DFT results

formula  case  functional  remark  VBM depth below vacuum [eV]
ZrSe3 (zirconium triselenide)  nanosheet  DFT-PBEsol  -  5.20
SnSe  sheet  DFT (LDA)  -  4.39
Hf4ZrSe10  nanosheet, +1.5% in-plane biaxial strain  DFT-HSE06  -  6.35
CrOCl (chromium(III) oxychloride)  nanosheet  DFT-HSE06  -  7.66
Ge2SeTe  sheet  N12-SX  doubtful: it relaxed to a cell whose proportions differ from the given one's by over 8%  4.36
As4S3Te3  nanosheet, +1.5% in-plane biaxial strain  HSE06@PBE  doubtful  6.18
Mo2S2SeTe  nanosheet, +0.8% in-plane biaxial strain  DFT-r2SCAN  doubtful  5.86
InTe (indium monotelluride)  nanosheet  DFT-PBEsol  -  5.49
LaI3 (lanthanum triiodide)  nanosheet  HISS  -  6.85
Tl3Ga3Se4Te2  sheet  rSCAN  doubtful  5.37
BiSb3SeTe5  nanosheet, +4% in-plane uniaxial strain perpendicular to the shortest lattice vector  HSE06@PBE  doubtful  5.24
TiCl3  sheet, +1% uniaxial strain along a shortest lattice vector  DFT-r2SCAN  -  5.36